a free-standing (0001) film of 6 cation layers cut from hexagonal (P-3m1) La2O3, indexed on a 3.9 × 3.9 × 6.1 Å cell, 2×2 cell, bare, doped with 2 Sr for La and 1 O vacancy per 53 Å² cell, dopants in the outermost cation layer by one-shot HSE06 on r2SCAN+rVV10 orbitals and geometries (remark: the same calculation in r2SCAN+rVV10 missed its lab check) -> E_seg relative to the middle of the film (negative means favorable) -0.151 eV per Sr